La₃AuAg₃ (Imm2, #44), (1 0 0) face, thickness t = 9.3 Å by PET-OMat-S (machine-learned potential) → surface energy 0.73 J m-2